Simulation summary

Compound & Space group & Method & DOS within ~0.2 eV of EF [states/eV per atom] & max. atomic spin moment ms [μB] \\
\hline
MoReSe4 & P-6m2 & LDA & 0.622 & 0.011 \\